DFT-r2SCAN run on monoclinic Ir3Ru [C2/m], neutral Ru vacancy, 32-site supercell, μ_Ir at the Ir-rich limit finished: formation energy = 1.65 eV
PET-OMAD-S (machine-learned potential) run on hexagonal InZr2 [P63/mmc], (10-10) surface, film thickness 8.7 Å finished: surface energy = 1.78 J/m²
r2SCAN+D4 run on orthorhombic zinc silicon nitride, Ag substituting for Zn, on 1 of 8 sublattice sites finished: substitution energy = 3.81 eV
DFT-r2SCAN run on monoclinic Ni2Co2TiZr3Ge4 [Pm] finished: formation energy = -0.70 eV per atom
DFT-PBEsol run on orthorhombic MoPAs [Cmc21], (010) surface, film thickness 22.9 Å finished: work function = 4.79 eV
DFT-HSE06 run on Mg2HgS3 [Fdd2] finished: theoretical widest gap near the Fermi level = 2.754 eV, theoretical gap between filled and empty levels = 2.754 eV
DFT-PBEsol run on monoclinic MnCuSrSe3 [P21/m], (010) surface, film thickness 3.9 Å finished: surface energy = 0.35 J/m²
r2SCAN+D3(BJ) run on In2Al2NP3 [Pmm2] finished: theoretical widest gap near the Fermi level = 0.505 eV, theoretical gap between filled and empty levels = 0.505 eV
DFT-PBEsol run on cubic americium monophosphide [Fm-3m] finished: magnetic moment = 3.00 μB per atom
DFT-HSE06 run on tetragonal Pb5SSe2Te2 [I4mm] finished: theoretical band gap = 0.91 eV
DFT-HSE06 run on tetragonal Al6Cu3Ni2Pt [P4mm], neutral Ni-on-Cu antisite (next to 8 Al, 5 Cu and 1 Ni), calculated in a cell of 48 atoms finished: density of states within about 0.4 eV of the Fermi level = 0.197 states/eV per atom
DFT-r2SCAN run on rhombohedral Ti3N [R-3c], vanadium substituting for Ti, on 1 of 24 sublattice sites finished: lattice constant a = 5.120 Å, lattice constant c = 14.45 Å, mean distance from the doped site to its 2 nearest neighbours = 2.006 Å, change in volume per atom = -0.743 %
r2SCAN+rVV10 run on Gd2S3-type scandium sesquioxide, (100) surface, film thickness 11.2 Å finished: ionization energy = 6.96 eV
WC run on CrLiSe2, thin film exposing the (11-20) face, roughly 7 Å in thickness, a {110} face of the cubic parent, outermost lithium substituted with potassium finished: work function = 3.08 eV
DFT-HSE06 run on cubic Bi3Ba4LiO12 [Im-3m] finished: electron effective mass = 0.34 electron masses
PBEsol+DMFT run on VZrSb, thin film exposing the (100) face, roughly 8 angstroms thick, using the ordered phase's crystallographic axes, outermost antimony atoms replaced by arsenic finished: largest lasting moment of a d shell in the paramagnet = 0.921 μB, largest instantaneous moment of a d shell = 2.231 μB, mass enhancement of the quasiparticles = 1.460